## amorphous InGaZnO4 (cooled at 270 K/ps), O atom (bonded to 1 In, 2 Ga and 1 Zn; 3.26 Å from the defect) at interstitial H (charge -1; as a hydroxyl; nearest metals Ga at 2.2 Å, Ga at 2.3 Å, Ga at 2.6 Å, Zn at 2.7 Å and Ga at 2.8 Å)
LAK on r2SCAN geometries results
remark: such values missed their lab check; a learned potential made the glass; metals trap two of the electrons, and in HSE06 such forms are almost never as stable as charge +1; includes a lasting rearrangement of the glass
nuclear quadrupole coupling constant C_Q of ¹⁷O: -3.75 MHz